Computed values

MACE-MPA-0 (machine-learned potential) run on Ba₂Zn₄Si₃GeO₁₄ [Pm] finished: speed of sound (shear waves, polycrystal) = 2.619 km/s, elastic-constant Debye temperature TD = 356.3 K
PET-MAD-S 1.6 (machine-learned potential) run on Ba₂Sc₂Au₂Te₅Se [Pm] finished: speed of sound (shear waves, polycrystal) = 1.718 km/s, elastic-constant Debye temperature TD = 182.4 K
PET-OMat-S (machine-learned potential) run on Mn₆Fe₃Co₂Ge [Cmmm] finished: speed of sound (shear waves, polycrystal) = 3.222 km/s, elastic-constant Debye temperature TD = 467.9 K
DFT-r2SCAN run on W2Ru2Cu3Ni [Fmmm] finished: speed of sound (shear waves, polycrystal) = 2.300 km/s, elastic-constant Debye temperature TD = 328.4 K
MACE-MPA-0 (machine-learned potential) run on AgAuCu₄Ga₂Te₈ [Imm2] finished: speed of sound (shear waves, polycrystal) = 1.533 km/s, elastic-constant Debye temperature TD = 167.8 K
DFT-r2SCAN run on AlGa3P2Sb2 [Pm] finished: speed of sound (shear waves, polycrystal) = 3.020 km/s, elastic-constant Debye temperature TD = 344.5 K
SevenNet-l3i5 (machine-learned potential) run on Ta3WAs4 [Cc] (remark: doubtful: it relaxed to a cell whose proportions differ from the given one's by over 8%) finished: speed of sound (shear waves, polycrystal) = 2.191 km/s, elastic-constant Debye temperature TD = 282.2 K
DFT-HSE06 run on ScCo₂Sn [P4/mmm] finished: speed of sound (shear waves, polycrystal) = 3.002 km/s, elastic-constant Debye temperature TD = 393.2 K
PET-MAD-S 1.6 (machine-learned potential) run on Ti₄Pt₂SiGe₃ [Amm2] finished: speed of sound (shear waves, polycrystal) = 2.822 km/s, elastic-constant Debye temperature TD = 375.1 K
PET-OMat-S (machine-learned potential) run on Co2NiPd2Si10 [Immm] finished: speed of sound (shear waves, polycrystal) = 2.489 km/s, elastic-constant Debye temperature TD = 346.6 K
DFT-PBEsol run on Fe₇Co [I4/mmm] finished: speed of sound (shear waves, polycrystal) = 3.427 km/s, elastic-constant Debye temperature TD = 512.8 K
PET-OMAD-S (machine-learned potential) run on Zr₃SiGe₂ [C2/c] finished: speed of sound (shear waves, polycrystal) = 3.321 km/s, elastic-constant Debye temperature TD = 419.3 K
DFT-HSE06 run on MnCdAl₄O₈ [F-43m] finished: speed of sound (shear waves, polycrystal) = 4.111 km/s, elastic-constant Debye temperature TD = 632.5 K
DFT-PBEsol run on V₂FePt₆ [P-62m] (remark: not the ground state) finished: speed of sound (shear waves, polycrystal) = 2.353 km/s, elastic-constant Debye temperature TD = 325.2 K
PET-OMAD-S (machine-learned potential) run on Hf₃NbRh₁₂ [Im-3m] finished: speed of sound (shear waves, polycrystal) = 2.988 km/s, elastic-constant Debye temperature TD = 405.7 K
DFT-PBEsol run on Sr2MgBi2 [Cmc21] finished: speed of sound (shear waves, polycrystal) = 1.696 km/s, elastic-constant Debye temperature TD = 172.1 K